NiPd₇B₄ (Cm), -1.6% [001] uniaxial strain by PBEsol -> volume 12.1 Å³/atom